{"formula": "a-In–Ga–Zn–O with cation ratio In:Ga:Zn = 4:2:3", "case": "O atom (bonded to 2 In and 1 Ga at 1.87 to 2.16 Å), pristine structure from quench run 6", "xc": "r2SCAN with semicore states", "remark": "such values missed their lab check; a learned potential made the glass", "¹⁷O quadrupole coupling constant (C_Q) [MHz]": 4.58}
{"formula": "free pair of neutral lanthanum and lutetium atoms", "case": "most stable electronic state found, plus sign indicates excess positive charge on the Lu side", "xc": "scalar-relativistic r2SCAN", "dipole moment with the atoms 0.9 Å apart [D]": -5.92, "dipole moment with the atoms 1 Å apart [D]": -4.76, "dipole moment with the atoms 1.1 Å apart [D]": -3.49, "dipole moment with the atoms 1.2 Å apart [D]": -0.98, "dipole moment with the atoms 1.3 Å apart [D]": -1.50, "dipole moment with the atoms 1.4 Å apart [D]": -1.38}
{"formula": "ZB indium phosphide", "case": "point defect V_In, charge 0, spin 1/2, about Cs symmetry, nucleus: In with 4 P at 2.55 to 2.56 Å, 4.33 Å from the atom with the most spin", "xc": "PBEsol on HSE06 geometries", "remark": "a lower, rearranged state exists; the state is in doubt", "local spin population from Voronoi analysis [electrons]": 0.017}
{"formula": "wurtzite zinc oxide", "case": "(Mg_Zn–Si_Zn) defect complex, charge +2, atom: Si with 4 O at 1.66 to 1.67 Å, part of the defect", "xc": "r²SCAN", "ground-state q_Bader(Si) [e]": 3.19}
{"formula": "amorphous In-Ga-Zn oxide (In:Ga:Zn = 2:3:1)", "case": "O atom (bonded to 3 In and 1 Zn; 3.36 Å from the defect) at an O vacancy (charge 0; the missing O was bonded to 1 In and 2 Ga; nearest metals In at 1.4 Å, Ga at 2.0 Å, Ga at 2.5 Å, Zn at 3.5 Å and Ga at 3.5 Å)", "xc": "LAK on r2SCAN geometries", "remark": "such values missed their lab check; a learned potential made the glass", "¹⁷O quadrupole coupling constant (C_Q) [MHz]": 0.96}
{"formula": "amorphous InGaZnO4", "case": "O atom (neighbours Ga at 1.87 Å (which has 4 O), Zn at 2.09 Å (3 O), In at 2.09 Å (6 O); 3.26 Å from the defect) at an O vacancy (charge 0; the missing O was bonded to 2 Ga and 1 Zn; nearest metals Ga at 2.3 Å, Zn at 2.7 Å, Ga at 3.1 Å, Ga at 3.2 Å and Zn at 3.5 Å)", "xc": "r2SCAN with half a core hole", "remark": "such values missed their lab check; a learned potential made the glass; includes a lasting rearrangement of the glass", "ΔE_onset (O K-edge XAS, relative to the same atom without the defect) [eV]": -0.81, "shift of the intensity-weighted mean energy of the O K-edge absorption vs. the same atom with the defect absent [eV]": -0.18}
{"formula": "a-In–Ga–Zn–O with cation ratio In:Ga:Zn = 1:3:2", "case": "O atom (bonded to 1 In and 3 Zn; 3.32 Å from the defect) at an O vacancy holding one H (charge +1; as H on metal; the missing O was bonded to 2 In, 1 Ga and 1 Zn; nearest metals Ga at 1.7 Å, In at 2.1 Å, In at 2.6 Å, Zn at 2.6 Å and Ga at 3.7 Å)", "xc": "r²SCAN", "remark": "such values missed their lab check; a learned potential made the glass", "¹⁷O quadrupole coupling constant (C_Q) [MHz]": -2.78, "quadrupole asymmetry parameter η": 0.45}
{"formula": "ferroelectric lithium niobate", "case": "point defect B_i", "xc": "DD-RSH-CAM", "remark": "a lower state may be missing; a less sure level; this method missed its lab check on levels", "E_ZPL (hole capture, initial charge +2) [eV]": 4.92, "relaxation energy for hole capture in charge state +2 [eV]": 0.84, "avg. phonon energy (h⁺ capture at q = +2) [meV]": 100, "lower bound on the Huang–Rhys factor S for hole capture in charge state +2": 8.3, "ΔEb (classical, nonradiative hole capture, q = +2) [eV]": 4.99, "emission peak energy for radiative hole capture in charge state +2 [eV]": 4.09}
{"formula": "Si-Si cleavage step of a-Si etching by aqueous HF2⁻ (modeled at SiH2-SiH2 in the ring cluster SiH2(SiH2)4)", "case": "1 M etchant, 3 more waters treated explicitly, associative channel", "xc": "PBE0-D3(BJ)/SMD//B3LYP-D4", "remark": "this method missed its lab check", "Gibbs energy change ΔG for forming the prereaction complex from the separated reactants at 25 °C [kJ mol⁻¹]": 33.3, "free energy of TS1 with respect to the isolated reactants at 25 °C (Si–F formation with 2 H transfers) [kJ mol⁻¹]": 66.5, "G(first intermediate, adduct) − G(separated reactants) at 25 °C [kJ mol⁻¹]": 56.7, "Gibbs free energy of the second intermediate (bond cleaved, new group on the central atom) relative to the separated reactants at 25 °C [kJ mol⁻¹]": 92.8, "Gibbs energy ΔG of the post-reactive complex relative to the reactants at infinite separation (25 °C) [kJ mol⁻¹]": -38.4}
{"formula": "gaseous H2CS⁺", "case": "doublet, cation of: thioformaldehyde", "xc": "ωB97X-D3(BJ)", "C–S distance [Å]": 1.581, "C–H distance (center to ligand) [Å]": 1.096, "H–C–H valence angle [degrees]": 118, "θ_H-C-S [degrees]": 121}
{"formula": "product complex of the gas-phase reaction HfCp2Cl2 + SiH(NH2)3 → HfHCpCl2 + Si(NH2)3(cyclo[CHCHCHCHCH])", "case": "singlet; second reactant: a molecular model of a hydride on nitride; surface modeled: silicon nitride", "xc": "PW6B95-D3(BJ)//ωB97X-D3(BJ)", "remark": "not checked against measurements", "ΔH_298 with respect to the isolated reactants [kJ mol⁻¹]": 75.4}
{"formula": "hydroxylated m-ZrO2(-111) slab with 4.5 bridge-bonded OH per nm² of surface", "case": "C atom (in C9H24HfN3; bonded to 3 H and C; one of 3 alike) of the adsorbed product of the step O-H* + Hf(NEtMe)4 → O-Hf(NEtMe)3* + HNEtMe, adsorbate coverage of 0.75 per nm²", "xc": "r2SCAN ΔSCF on r2SCAN+rVV10 geometries", "remark": "not checked against measurements; the product may have lower forms", "C 1s core-level shift vs. C bound to 3 H and another C in gas-phase TEMAH [eV]": -0.57, "initial-state part of the C 1s shift (relative to C bonded to 3 H and C in gaseous Hf(NEtMe)4) [eV]": 0.17, "final-state (screening) part of the C 1s shift (relative to C bonded to 3 H and C in gaseous Hf(NEtMe)4) [eV]": -0.74}
{"formula": "stepped Si(001)-2x1:Cl surface, SB steps, rebonded edge structure", "case": "reaction GeH2(g) + Cl* → GeH2Cl* (insertion in a surface bond) at a surface Si atom that is rebonded to a step, A = 4.73 nm² per surface cell", "xc": "transition-state theory on HSE06-D3(BJ)//r2SCAN+rVV10", "remark": "not checked against measurements", "log10 k (s⁻¹) for barrier crossing from the adsorbed state, 800 °C": 7.4, "log10 k (s⁻¹) for barrier crossing from the adsorbed state, 1000 °C": 8.4}
{"formula": "cubic indium antimonide (InSb)", "sg": "F-43m, No. 216", "case": "glide on (111) with slip vector 1/2[1-10], glide set", "xc": "LDA on r2SCAN geometries", "remark": "not checked against measurements", "unstable stacking energy, atoms relaxed laterally as well as along the fault normal [mJ/m²]": 942}
{"formula": "loss of one H atom from adsorbed NH3 to the Mo(321) surface, leaving NH2* and H*", "xc": "RPBE//rev-vdW-DF2", "energy barrier for the surface reaction from the adsorbed initial state [eV]": 0.74, "apparent activation barrier, referenced to the gas-phase reactant [eV]": -0.02}
{"formula": "a-In–Ga–Zn–O with cation ratio In:Ga:Zn = 2:1:1", "case": "O atom (bonded to 1 In, 1 Ga and 1 Zn at 1.83 to 2.14 Å), pristine structure from quench run 5", "xc": "HSE06 on r2SCAN geometries", "remark": "such values missed their lab check; a learned potential made the glass", "¹⁷O quadrupole coupling constant (C_Q) [MHz]": 6.67}
{"formula": "β-silicon nitride", "sg": "P63/m, No. 176", "case": "point defect Hf_Si", "xc": "r²SCAN", "remark": "the spin is unsure", "no. of unpaired e⁻ (charge 0)": 0.0, "no. of unpaired e⁻ (charge -1)": 1, "no. of unpaired e⁻ (charge -2)": 0.0, "no. of unpaired e⁻ (charge -4)": 0.0, "on-site magnetic moment of Hf in the -1 charge state, integrated over the PAW sphere [μB]": 0.35}
{"formula": "vacancy-compensated 12.5 cation% Y-doped HfO2 in the polar Pca21 structure (3.12% of O sites vacant, layer-by-layer dopant filling of adjoining cation planes stacked along a)", "case": "unstrained Hf28Y4O62 supercell", "xc": "r2SCAN+rVV10", "εr^S (static, mean)": 22.3, "static dielectric constant for E ∥ a (long axis), clamped cell": 19.0, "ε22^S (static)": 22.4, "static k value along the polar c axis at fixed strain": 25.3}
{"formula": "O3 adsorbate on a bare α-Al2O3(0001) slab", "case": "molecular adsorption, coverage 0.73 nm⁻²", "xc": "HSE06-D3//r2SCAN+rVV10", "energy of adsorption, negative when adsorption is favorable [eV]": -0.69}
{"formula": "aqueous cleavage of the Si-C bond of Si(OH)3-CH2OH (a cluster model of a low-k film, as made or after a plasma) by OH⁻", "case": "1 M etchant, 3 more waters treated explicitly, associative channel", "xc": "LC-ωPBE-D3(BJ)/SMD//B3LYP-D4", "remark": "this method missed its lab check", "Gibbs energy change ΔG for forming the prereaction complex from the separated reactants at 25 °C [kJ mol⁻¹]": -1.0, "G(TS1) − G(separated reactants) for Si–O formation at 25 °C [kJ mol⁻¹]": 44.8, "free energy of the adduct intermediate relative to the isolated reactants at 25 °C [kJ mol⁻¹]": 15.0, "ΔG(isolated reactants → transition state 2) for Si–C cleavage accompanied by H transfer at 25 °C [kJ mol⁻¹]": 120.3, "Gibbs energy ΔG of the post-reactive complex relative to the reactants at infinite separation (25 °C) [kJ mol⁻¹]": -114.6}
{"formula": "short-circuited RuAl(001)/wz-Al0.67Sc0.33N(0001)/RuAl(001) heterostructure with each electrode terminated by its Al plane", "case": "film thickness: 8 cation planes, alloy order: zigzag minority-cation chains, electrodes: CsCl-type RuAl strained to the film, interfaces: abrupt, single domain", "xc": "r2SCAN+rVV10", "remark": "not checked against measurements", "average out-of-plane polar cation–anion displacement in the bulk [Å]": 0.50}
{"formula": "c-[CH(O)CH2CH2CHCHCH2CH2CH]* + O* → c-[CCH2CH2CH(O)CHCH2CH2CH]* + OH* on Rh(111)", "xc": "harmonic transition-state theory on r2SCAN+rVV10//rev-vdW-DF2", "remark": "the same calculation in rev-vdW-DF2 missed its lab check on barriers; the slab's lower magnetic state isn't used", "common logarithm of the rate constant of the forward reaction in s⁻¹ per site, at 200 °C and unit coverages": 2.1, "common logarithm of the rate constant of the forward reaction in s⁻¹ per site, at 300 °C and unit coverages": 4.1, "common logarithm of the rate constant of the forward reaction in s⁻¹ per site, at 400 °C and unit coverages": 5.5, "log10 of the reverse rate coefficient in s⁻¹ per surface site at 300 °C, for unit coverages of the reacting species": 1.2}
{"formula": "elementary step SiCl3N(CH3)2* + * → N(CH3)2* + SiCl3* on Si-terminated NbSi2(10-12)", "xc": "harmonic transition-state theory on r2SCAN+rVV10//rev-vdW-DF2", "remark": "the same calculation in rev-vdW-DF2 missed its lab check on barriers", "log10(kf/s⁻¹) at 200 °C": -1.6, "log10(kf/s⁻¹) at 300 °C": 0.8, "log10(kf/s⁻¹) at 400 °C": 2.5, "log10 of the reverse rate coefficient in s⁻¹ per surface site at 300 °C, for unit coverages of the reacting species": -6.4, "log10 of the fraction of gas-phase collisions with the surface that lead to reaction at 300 °C": -11.0}
{"formula": "Al atom inserted into amorphous Hf41Si11N48", "case": "geometry-optimized from the largest cavities, site average", "xc": "PBEsol on r2SCAN geometries", "remark": "the same calculation in r2SCAN missed its lab check; a learned potential made the glass; single hops understate the barrier to diffusion", "lowest hopping barrier (single jump) [eV]": 1.15, "solution energy at the saddle point of the lowest-barrier hop, relative to bulk Al [eV]": 1.41}